| Crystal | Symmetry | System | Theory | Zero-frequency refractive index n(0) from HSE06 bands in the IPA | Δn(ω→0) (IPA on HSE06 bands) | expt. |
|---|---|---|---|---|---|---|
| AlN₂Y | Pna2₁ | wavelength: 589 | HSE06 with independent particles, at long wavelengths | 2.20 | 0.044 | - |
| CaO₃ | Aea2 | wavelength: 589 | HSE06 with independent particles, at long wavelengths | 1.66 | 0.051 | - |
| O₃Sn₂ | R-3 | wavelength: 589 | HSE06 with independent particles, at long wavelengths | 1.90 | 0.051 | - |
| Ba2ErSbO6 | Fm-3m | wavelength: 420 | HSE06 with independent particles, at long wavelengths | 1.903 | 0.000 | - |
| soda niter (NNaO₃) | - | wavelength: 193 | HSE06 with independent particles, at long wavelengths | 1.53 | 0.279 | refractive index 1.5 (nitratine, at 589 nm, mean refractive index), size of the birefringence 0.251 (soda-niter, single crystal, at 589 nm) |
| BiMoO₆Sb | C2 | wavelength: 248 | HSE06 with independent particles, at long wavelengths | 2.19 | 0.091 | - |
| GaNaO₂ | R-3m | wavelength: 589 | HSE06 with independent particles, at long wavelengths | 1.75 | 0.064 | - |
| Mn₃O₄ | I4₁/amd | wavelength: 671 | HSE06 with independent particles, at long wavelengths | 2.10 | 0.280 | refractive index 2.46 (tetragonal, 293 K), size of the birefringence 0.31 (hausmannite, at 589 nm, uniaxial negative) |
| S₂Tb | P2₁/c | wavelength: 193 | HSE06 with independent particles, at long wavelengths | 2.80 | 0.399 | - |
| GaO₄V | Cmcm | wavelength: 168 | HSE06 with independent particles, at long wavelengths | 2.01 | 0.092 | - |
| Ba2SrUO6 | R-3 | wavelength: 193 | HSE06 with independent particles, at long wavelengths | 1.93 | 0.024 | - |
| CdMg₂O₆W | R3 | wavelength: 589 | HSE06 with independent particles, at long wavelengths | 2.01 | 0.046 | - |